At the r2SCAN molecular dynamics level, the recoil ejection of MoF from the surface of monolayer of MoS2, then modified (S replaced by F: 2.9 per nm²) (kick along the outward normal to the group MoF as a whole with ligands that it shared with its neighbours, which has 3 Mo-S, 2 Mo-F and 1 F-Mo bonds to the surface and whose Mo lies 1.51 Å below the highest atom, 1.40 nm² cell at 0 K, one trajectory after a recoil of 11.29 eV, the departing fragment being the kicked atoms with any ligands that hung on them, less any that have broken away) shows a Δz_frag at t = 133.88 fs of 3.53 Å, a Δz_frag at t = 164.79 fs of 4.04 Å, a Δz_frag at t = 193.4 fs of 4.55 Å, a Δz_frag at t = 231.2 fs of 5.03 Å and a Δz_frag at t = 267.16 fs of 5.52 Å.

At the r2SCAN molecular dynamics level, the recoil ejection of MoN from the surface of initially bare Mo(100), then modified (added N: 1.3 per nm²) (kick along the outward normal to the group MoN as a whole with ligands that it shared with its neighbours, which has 9 Mo-Mo and 4 N-Mo bonds to the surface and whose Mo lies 0.60 Å below the highest atom, 0.79 nm² cell at 0 K, one trajectory after a recoil of 8.047 eV, the departing fragment being the kicked atoms with any ligands that hung on them, less any that have broken away) shows a Δz_frag at t = 190.84 fs of 3.50 Å and a Δz_frag at t = 202.06 fs of 4.12 Å.